{"compound": "beta-silicon nitride", "system": "Ta_i, charge +2, spin 3/2, about S6 symmetry, nucleus: N with 3 Si at 1.72 to 1.74 Å, 3.28 Å from the atom with the most spin, mean of 6 alike", "method": "HSE06 hybrid DFT", "¹⁴N A-tensor eigenvalue of smallest magnitude [MHz]": 1.10, "¹⁴N HFC principal value A_ii (second largest in magnitude) [MHz]": 1.11, "largest-magnitude principal component of the nitrogen-14 hyperfine interaction [MHz]": 2.48, "core-polarization correction to the ¹⁴N Fermi-contact hyperfine coupling [MHz]": -0.29}